Computed values

We ran GGA-PBEsol on monoclinic Ni3Sn4 intermetallic (C2/m, #12) (at a pressure of 5 GPa) (remark: without LO-TO splitting) and found that its ω_max(Γ) is 266 cm-1.